Nb$_4$PdIn (Cmmm) / PET-OMAD-S (machine-learned potential) / average volume per atom 17.4 Å³ per atom
A15 Mo$_3$Ge / r2SCAN / average volume per atom 15.1 Å³ per atom
IrRh$_2$Ga$_3$ (P4/mmm) / HSE12s / average volume per atom 13.5 Å³ per atom
TiCo2CuAlGa (Pmc21), 2 + 2 superlattice / PBEsol / average volume per atom 12.2 Å³ per atom
Ti$_2$Co$_3$Ir$_3$ (R-3m), 1 + 1 superlattice / HSE06 (remark: doubtful: a missing or small moment may come from starting with too little spin, or none) / average volume per atom 12.8 Å³ per atom
TaMo$_3$ (P4/mmm) / MACE-MPA-0 (machine-learned potential) / average volume per atom 16.3 Å³ per atom
MgYCuP$_2$ (P3m1) / r2SCAN / average volume per atom 18.9 Å³ per atom
ordered Sr$_{0.5}$Ca$_{0.5}$GeN (P4mm), 1 + 1 superlattice / optB88-vdW / average volume per atom 18.0 Å³ per atom
Mo$_2$CoCu (Pmm2) / PET-OMat-S (machine-learned potential) / average volume per atom 13.3 Å³ per atom
ordered KBr$_{0.5}$Cl$_{0.5}$ (P4/mmm), 3 + 3 superlattice / SCAN+rVV10 / average volume per atom 32.6 Å³ per atom
Ga2AlInSe2S2 (P3m1), 2 + 2 superlattice / rev-vdW-DF2 / average volume per atom 24.5 Å³ per atom
NaLiTa2O6 (R3), 2 + 2 superlattice / r2SCAN / average volume per atom 11.3 Å³ per atom